DFT results

ωB97X-D3(BJ) gives the transition state of the gas-phase ligand exchange RhCl3 + GeH4 → RhHCl2 + GeH3Cl (singlet path, step 2 of 2) an interatomic distance R(Rh-Cl) for the bond cleaved during the reaction of 2.32 Å, a Rh-Cl MBO (bond broken on reaction) of 0.70, an interatomic distance R(Ge-H) for the bond cleaved during the reaction of 2.29 Å, a Ge-H MBO (bond broken on reaction) of 0.07, a Rh–H separation for the bond created by the reaction of 1.49 Å and a MBO(Rh–H) for the bond formed during the reaction of 0.87.